Computed values

Task: estimate the PBE0-D3(BJ) on r2SCAN+rVV10 geometries result for one triplet O2 molecule in hydrogenated amorphous silicon carbonitride (SiCN:H) with 21% H (modelled as Si46N32C26H28) (at one cell's lowest site, centred 2.18 Å from the nearest atom of the undisturbed glass, closest contact O to H 2.04 Å) (remark: not checked against measurements; the glass is a bond-switching model; the search can miss sites where the gas takes an electron or reacts; for the intact gas, which may also react with the glass; the gas is partly an ion, which semilocal DFT favours; some of the gas's spin passes to the glass; another electronic state may be lower).
Answer: solution energy (from the free gas, negative if bound) -0.04 eV

Task: estimate the r2SCAN+rVV10 on r2SCAN geometries result for an excess Mo atom in non-crystalline HfAl2O5 (charge +1, Fermi level at mid-gap, mean over cells' lowest sites) (remark: not checked against measurements; a learned potential made the glass; charge or spin leaves the guest in some cells; the glass settled further in some cells).
Answer: solution energy (against bulk Mo) 3.21 eV and solution energy (against a free Mo atom) -2.78 eV

Task: estimate the r2SCAN+rVV10 on r2SCAN geometries result for an excess K atom in non-crystalline ZrSiO4 (charge +1, Fermi level at mid-gap, mean over cells' lowest sites) (remark: not checked against measurements; a learned potential made the glass).
Answer: solution energy (against bulk K) -3.41 eV and solution energy (against a free K atom) -4.33 eV

Q: What does rev-vdW-DF2 on r2SCAN+rVV10 geometries give for one N2 molecule in OSG network (SiCOH) of composition Si30C10O55H30 with a third as many CH3 groups as silicon atoms (at one cell's lowest site, centred 2.64 Å from the nearest atom of the undisturbed glass, closest contact N to H 2.83 Å) (remark: not checked against measurements; the glass is a bond-switching model)?
A: The solution energy (from the free gas, negative if bound) is -0.22 eV.

Task: estimate the RPBE on r2SCAN geometries result for an excess Ag atom in non-crystalline Ru70Ta30 (relaxed from the largest voids, mean over sites) (remark: not checked against measurements; a learned potential made the glass).
Answer: solution energy (against bulk Ag) 1.46 eV and solution energy at the easiest hop's saddle (against bulk Ag) 3.13 eV

Q: What does DD-PBE0 on r2SCAN geometries give for amorphous SiBCN with 8% H and one added Ca atom (charge +2, Fermi level at mid-gap, mean over cells' lowest sites) (remark: not checked against measurements; the glass is a bond-switching model; the guest binds to a flaw of the glass in some cells; the glass settled further in some cells)?
A: The solution energy (against a free Ca atom) is -3.75 eV.

Task: estimate the DD-PBE0 on r2SCAN geometries result for an excess Cu atom in non-crystalline MgAl2O4 (charge -1, Fermi level at mid-gap, mean over cells' lowest sites) (remark: not checked against measurements; a learned potential made the glass).
Answer: solution energy (against a free Cu atom) 1.60 eV

Task: estimate the DFT (r2SCAN) result for the O interstitial (O_i) in Mo (space group Im-3m) (most stable site, O next to 6 Mo, O taken from H2O with release of H2) (remark: this method missed its lab check on heats of solution).
Answer: solution energy (without zero-point energy) 2.27 eV and solution energy (with zero-point energy) 2.03 eV

Q: What does optB86b-vdW on r2SCAN geometries give for a Zn substitutional on Mo (Zn_Mo) in MoSi2 (space group I4/mmm) (rich limits set by the pure elements or spontaneous vacancies, ignoring other compounds) (remark: not checked against measurements; may not be converged with the cell's size)?
A: The solution energy (Mo-rich, Zn from bulk Zn) is 3.76 eV and the solution energy (Si-rich, Zn from bulk Zn) is 2.39 eV.

Q: What does DFT (r2SCAN) give for a Ru substitutional on C (Ru_C) in MoC (space group P-6m2) (remark: not checked against measurements; may not be converged with the cell's size)?
A: The solution energy (against bulk Ru and diamond) is 6.92 eV.

Q: What does RPBE on r2SCAN geometries give for Ag on C's site in W2C (space group P-31m) (the lowest of the inequivalent sites) (remark: not checked against measurements)?
A: The solution energy (against bulk Ag and diamond) is 6.29 eV.

Task: estimate the RPBE on r2SCAN geometries result for Au on Ni's site in NiSi (space group Pnma) (rich limits set by the pure elements or spontaneous vacancies, ignoring other compounds) (remark: not checked against measurements).
Answer: solution energy (Ni-rich, Au from bulk Au) 1.72 eV and solution energy (Si-rich, Au from bulk Au) 0.79 eV